With DFT (r2SCAN), we obtain for Ba2Ag2NiO2Se2 in I4/mmm an axial strain εa (%) at a volume strain of 1% of 0.18 and a % change in c per 1% change in cell volume of 0.64.

With DFT (r2SCAN), we obtain for titanium in P6/mmm an axial strain εa (%) at a volume strain of 1% of 0.42 and a % change in c per 1% change in cell volume of 0.17.

With r²SCAN+U, we obtain for MoO(PO4) in Cc an axial strain εa (%) at a volume strain of 1% of 0.02, a percent change in lattice parameter b per 1% change in volume of 0.64 and a % change in c per 1% change in cell volume of 0.22.

With r²SCAN+rVV10, we obtain for SrLaAgS3 in Pnma an axial strain εa (%) at a volume strain of 1% of 0.25, a percent change in lattice parameter b per 1% change in volume of 0.21 and a % change in c per 1% change in cell volume of 0.54.